{"compound": "InGaO3", "space_group": "R3c, rhombohedral", "system": "Hf substitutional on In, 1 in 8", "method": "LAK", "calculated widest gap near the Fermi level [eV]": 3.016, "calculated gap between filled and empty levels [eV]": 0.000, "experiment": "undoped InGaO3 (β-Ga2O3 type, C2/m): band gap 3.3 eV (approximate)"}
{"compound": "ZrVZn", "space_group": "Imma, orthorhombic", "method": "DFT-LDA", "remark": "doubtful: it includes the strain energy of another functional's geometry", "formation energy [eV per atom]": -0.1}
{"compound": "Ga3PSb2", "space_group": "Imm2, orthorhombic", "system": "(100) facet, 4.2 Å film", "method": "DFT-LDA", "ionization potential [eV]": 5.1}
{"compound": "InSbSeTe2", "space_group": "R3m, rhombohedral", "system": "2D sheet, 2 layers", "method": "PBE+D3(BJ)", "remark": "doubtful", "ionization potential [eV]": 4.3}